Calculated properties

| Crystal | Symmetry | Case | Functional | Computed band gap [eV] |
|---|---|---|---|---|
| beryllium silver iodide BeAg2I4 | I-42m | (101) surface, film thickness 5.6 Å | hybrid DFT (HSE06) | 3.98 |